[r2SCAN+U] SrCa3Mn2O8 in P4mm: minimum manganese–oxygen bond distance d_min = 1.86 Å, minimum calcium–oxygen bond distance d_min = 2.26 Å, minimum strontium–oxygen bond distance d_min = 2.40 Å
[r2SCAN] Ba₃Ga₂Si₃ in Cmcm: d_NN(Si–Si) = 2.35 Å, minimum gallium–silicon bond distance d_min = 2.51 Å, minimum barium–silicon bond distance d_min = 3.34 Å
[r2SCAN+rVV10] KPbAsCl6 in P312: minimum arsenic–chlorine bond distance d_min = 2.51 Å, minimum lead–chlorine bond distance d_min = 2.88 Å, minimum potassium–chlorine bond distance d_min = 3.09 Å
[r2SCAN+rVV10] C14H21NO in P21: minimum carbon–hydrogen bond distance d_min = 1.09 Å, minimum carbon–oxygen bond distance d_min = 1.22 Å, d_NN(C–C) = 1.34 Å, minimum carbon–nitrogen bond distance d_min = 1.44 Å
[r2SCAN] DyBi₂O₄Cl in P4/mmm: minimum bismuth–oxygen bond distance d_min = 2.23 Å, minimum dysprosium–oxygen bond distance d_min = 2.37 Å, minimum bismuth–chlorine bond distance d_min = 3.38 Å
[r2SCAN] CeAm2O6 in P-3m1: minimum americium–oxygen bond distance d_min = 2.32 Å, minimum cerium–oxygen bond distance d_min = 2.34 Å
[r2SCAN+U] Fe₂O(CO₃)₂ in P321: minimum carbon–oxygen bond distance d_min = 1.28 Å, minimum iron–oxygen bond distance d_min = 1.76 Å
[r2SCAN] Ta₅P₃ in Pnma: minimum tantalum–phosphorus bond distance d_min = 2.42 Å